Crystal & Space group & Method & Density of states within about 0.4 eV of the Fermi level [states/eV per atom] \\
\hline
Ba$_{5}$Zn$_{6}$ & P$\bar{6}$m2 & LDA+SOC & 0.855 \\